Calculations on rhombohedral Mg2CdZnSe4 (R3m) with r²SCAN yield a density of 5.439 g/cm³, a mean distance to the nearest neighbour of 2.725 Å, a lattice constant a of 3.880 Å, a lattice constant c of 38.11 Å and a mean distance from the Se site to its 6 nearest neighbours of 2.746 Å.
Calculations on Na2CdThTe4 (P2/m) with r²SCAN yield a volume of 32.4 Å³ per atom.
With GGA-PBEsol, we obtain for tetragonal AgPF4 (P4/mmm) an energy of formation of -1.32 eV per atom.
With optB88-vdW, we obtain for HfTiSe2Te2 (P2/m) (-1% uniaxial strain along [010]) a theoretical band gap of 0.00 eV.
Calculations on tetragonal Ti5W3 (P4/mmm) with HSE12 yield a volume of 16.5 Å³ per atom.
With r²SCAN, we obtain for trigonal NbTaCN (P31m) a volume of 11.8 Å³ per atom.
With HSE, we obtain for orthorhombic Si2CGe (Pmm2) (-2.25% uniaxial strain along [010], other dimensions held) an energy relative to the unstrained cell of 6.368 meV/atom and a uniaxial stress, positive in tension of -5.985 GPa.
Experimentally, La2O3 (C-form, Ia-3) has an optical gap of 5.6 eV (film, onset of strong absorption, UV absorption edge). Calculations on rhombohedral lanthanum oxide (R-3) with M05 yield a theoretical smallest direct gap of 6.145 eV.